We ran PBEsol on HSE06 geometries on Tc on Hf's site in monoclinic HfO2 in P21/c (charge -1, spin 1, about C1 symmetry, nucleus: Hf with 7 O at 2.04 to 2.24 Å, 3.33 Å from the atom with the most spin) (remark: hardly checked against measurements for such a metal; the isotropic part lacks core polarization) and found that its ¹⁷⁷Hf Fermi contact hyperfine interaction is 7.58 MHz and its axial part (A∥ − A_iso)/2 of the ¹⁷⁷Hf hyperfine tensor is 0.41 MHz.